Computed values

LaAuTe2 (space group R-3m)
functional: HISS
calculated smallest direct gap: 2.210 eV

HfTiIr4Zn2 (space group No. 119)
functional: r2SCAN
density ρ: 15.76 g/cc
nearest-neighbor distance averaged over all atoms: 2.659 angstrom
a-axis length: 6.169 angstrom
lattice constant c: 12.47 angstrom

Cu2GeSSe2 (space group No. 36)
functional: BEEF-vdW
optical absorption threshold at 10 per micron: 0.806 eV
reflectance R at λ = 589 nm: 29.06 %
refractive index n (λ = 589 nm): 2.506
extinction coefficient κ (λ = 589 nm): 1.356
refractive index n (λ = 193 nm): 2.267
extinction coefficient κ (λ = 193 nm): 1.916

Fe2Co2Cu5Au3 (space group Cm), on the lattice of Fe2Co2Ni5Au3
functional: HISS
calculated band gap: 0.00 eV

Pb2Zn2SeTe3 (space group P3m1)
functional: rev-vdW-DF2
hole effective mass (harmonic mean over directions): 0.480 m_e

FeRu6Zn (space group P4/mmm)
functional: PBEsol+DMFT
largest long-lived d-shell local moment in the paramagnetic state: 0.557 μ_B
instantaneous d-shell moment (maximum over sites): 1.972 μ_B
ratio of the quasiparticle effective mass to the band mass: 1.327

SrCaPd2Ga4Si2 (space group C2)
functional: HSE06
heat of formation: -0.63 eV per atom

KBe4As3 (space group No. 123)
functional: sX-LDA
calculated band gap: 0.77 eV